When N on O's site next to Sb on Sn's site in rutile SnO2 [P42/mnm] (charge +1, spin 1/2, about Cs symmetry, nucleus: Sn with 5 O at 2.04 to 2.13 Å and 1 N at 2.14 Å, 2.14 Å from the atom with the most spin) is calculated with PBEsol on HSE06 geometries (remark: the isotropic part lacks core polarization), the ¹¹⁹Sn isotropic hyperfine parameter is 310 MHz and the anisotropic ¹¹⁹Sn hyperfine coupling constant b (A∥ = a + 2b) is 7.60 MHz.